Compound & Space group & Case & Functional & Remark & Result \\
\hline
tetragonal Ge4TiV4Zr & P4/m & - & r2SCAN+rVV10 & doubtful: it includes the strain energy of another functional's geometry & mixing energy relative to TiV2Ge2 and ZrV2Ge2 in the P4/mbm structure 7.199 meV atom⁻¹ \\
tetragonal GeNi8 & I4/mmm & iron-on-nickel substitution (next to 1 Ge and 11 Ni), 1/24 substitution & r2SCAN meta-GGA & - & energy of substitution -0.2 eV \\
triclinic C5Nb2Ta8 & P-1 & - & MS-PBEl & - & electronic density of states near the Fermi level (within about 0.4 eV) 0.295 states/eV per atom \\
InScSr & - & (100) thin film, ~7 Å thick, indexed on the ordered crystal's axes & HSEsol & - & calculated band-gap energy 0.0 eV \\
tetragonal Pt3RhSi4Zr2 & P-4m2 & neutral silicon vacancy (site 3 of 3), 40-atom supercell, referenced to the pure elements & PET-OMat-S (machine-learned potential) & - & E_f 2.9 eV \\
monoclinic BaCs2I4 & C2/m & (001) slab, d_slab = 9.3 Å & HSE06 hybrid DFT & - & electron affinity 1.7 eV \\
monoclinic KLiTe2Zn & C2/m & - & GGA-PBEsol & - & polycrystalline transverse sound velocity 1.540 km s⁻¹; Debye temperature from elastic constants 167.3 K \\
Hf4TiN5 & I4/m & - & r2SCAN-L & - & electronic density of states near the Fermi level (within about 0.2 eV) 0.374 states/eV per atom \\